DFT results

Calculations on N diffusion along the Σ13 (320)[001] symmetric tilt grain boundary in fcc Cu with RPBE (remark: the same calculation in r2SCAN missed its lab check) yield a substitutional N energy relative to the most stable N site there of 0.39 eV and a relative energy of interstitial N, referenced to the most stable N state there of 0.00 eV.
Calculations on N diffusion along the coincidence interface of Ru(0001) with O-terminated α-quartz SiO2(0001) (matched at 13:4 surface cells, rotated by 13.9°, SiO2 strained by -0.9% and -0.9%) with GGA-PBEsol (remark: the same calculation in r2SCAN missed its lab check; an idealized interface) yield a substitutional N energy relative to the most stable N site there of 1.22 eV.